Computed values

| Formula | Symmetry | Functional | Calculated lowest direct bandgap [eV] |
|---|---|---|---|
| silver tetrathioarsenate | Pmn21 | DFT-PBE | 0.29 |